Computed values

Formula, Case, Functional, Remark, net Ir GPC at 300 °C [atoms/nm²], net Ir GPC at 400 °C [atoms/nm²]
Ir(C2H4)2(acac)/NH3 thermal ALD process for Ir on Ir(211), "doses: 10 Pa for 2 s then 100 Pa for 10 s, with 5 s purges, acac: acetylacetonate", a mean-field microkinetic model on rev-vdW-DF2 (worse than guessing on published processes), "this model missed its lab check; every site acts as a step edge in the model; the model has no sink for the precursor's carbon, so any that stays limits growth; self-limited growth", 1.8, 1.6